Task: estimate the DFT (r2SCAN) result for Gd1 H3 Lu2 O3 (Imm2, orthorhombic).
Answer: E_form -2.44 eV/atom

Q: What does DFT (r2SCAN) give for the (0001) face of Cs1 S6 Sc3 Th2 (R-3m, rhombohedral)?
A: The electron work function is 1.91 eV.

Task: estimate the r2SCAN+rVV10 result for the (01-1) face of Br18 Cs6 Pb5 Tl1 (P-1, triclinic) (remark: perhaps lowered by a distortion).
Answer: specific surface energy 0.25 J/m²

Task: estimate the r2SCAN+U+rVV10 result for Mn3 O8 Te2 (C2/m, monoclinic).
Answer: E_form -1.60 eV/atom

Q: What does DFT (r2SCAN) give for the (211) surface of PdSe (P42/m)?
A: The specific surface energy is 0.81 J/m².

Task: estimate the DFT (r2SCAN) result for the (100) face of Fe3 Ni1 Zr2 (P-43m, cubic).
Answer: electron work function 3.65 eV

Q: What does r2SCAN+rVV10 give for As1 Be1 Ga2 Sb1 Te1 (P3m1, trigonal)?
A: The V/N is 24.5 Å³/atom.

Q: What does hybrid DFT (HSE06) give for Ag2 Cu1 P1 S4 (I-42m, tetragonal)?
A: The computed Eg is 2.03 eV.

Q: What does DFT (r2SCAN) give for B2 PdZn?
A: The E_form is -0.58 eV/atom.

Task: estimate the the study of doping limits (r2SCAN, against HSE06's band edges) result for NaAgAuTaO4 (P2/c).
Answer: lowest Fermi level attainable by p-type doping, referenced to the VBM -0.54 eV and n-type pinning energy below the CBM 1.08 eV

Task: estimate the DFT (r2SCAN) result for the (010) face of I3 Ta1 Te1 (C2/c, monoclinic).
Answer: ionization potential (IP) 5.20 eV

Task: estimate the DFT (r2SCAN) result for the (201) face of Mg3 O16 Pt4 Zn5 (Cm, monoclinic) (remark: may be polar).
Answer: specific surface energy 1.71 J/m²

Task: estimate the DFT (r2SCAN) result for Ba2 Cs1 O12 Re1 W2 (P2/c, monoclinic).
Answer: Wulff shape elongation 1.17, particle flatness (Wulff model) 3.02, proportion of the equilibrium particle surface occupied by the dominant facet type 58 %, mean surface energy of the equilibrium morphology 0.25 J/m², ΔEf (5 nm particle) -2.544 eV/atom and sphericity (Wulff construction) 0.72

Task: estimate the hybrid DFT (HSE06) result for Bi1 Ga1 O3 (Pcca, orthorhombic).
Answer: computed min. direct gap 3.15 eV and computed SOC-corrected band gap 2.88 eV

Q: What does DFT (r2SCAN) give for Co1 Mn1 N2 (I-42d, tetragonal)?
A: The bulk elastic modulus is 170 GPa.

Q: What does DFT (r2SCAN) give for the (0001) face of Ca3 H1 Si8 (R-3m, rhombohedral) (remark: on (0001), O next to Ca, H to Si)?
A: The final-state energy for H2O dissociation onto adjacent sites (r2SCAN) is -1.77 eV.

Task: estimate the DFT (r2SCAN) result for Sc4Te3Se (Cmmm).
Answer: ρ_calc 5.49 g cm⁻³, energy relative to competing phases 73 meV atom⁻¹, energy of cohesion 4.58 eV/atom and Fermi-level density of states 0.62 per eV per atom

Task: estimate the hybrid DFT (HSE06) result for CaHfO3 (Im-3).
Answer: computed Eg 5.98 eV

Task: estimate the DFT (r2SCAN) result for Al4 Cu6 Se16 Zn7 (I-43m, cubic).
Answer: magnetization M 0.00 Bohr magnetons per atom

Q: What does DFT (r2SCAN) give for wollastonite-2M (calcium metasilicate)?
A: The ρ_calc is 2.91 g cm⁻³, the energy relative to competing phases is -28 meV atom⁻¹ and the energy of cohesion is 6.33 eV/atom.
As measured, it has a density of 2.905 g/cm³.

Task: estimate the DFT (r2SCAN) result for the (001) face of Cu47 Ge6 Pd1 (P1, triclinic).
Answer: specific surface energy 0.68 J/m²

Q: What does HSE06+D3 give for Ba2 Ca2 Cu2 Ga2 O6 S1 Se1 (P2_1/m, monoclinic)?
A: The V/N is 14.8 Å³/atom.

Q: What does an optimally tuned hybrid (PBE-based, with a spin-orbit correction) give for chalcopyrite copper aluminum disulfide?
A: The computed band gap indirectness (E_dir − Eg) from the optimally tuned hybrid is 0.00 eV.

Q: What does hybrid DFT (HSE06) give for Ra3Mo2O9 (R-3c)?
A: The V/N is 15.7 Å³/atom.